Calculated properties

When Sc5Co4Ga (P4/mmm) is calculated with rev-vdW-DF2 (remark: doubtful), the magnetization M is 0.08 μ_B/atom.
We ran PBEsol on monoclinic SrAgVTe₃ (P2₁/m, No. 11) and found that its cell volume per atom is 26.0 Å^3/atom.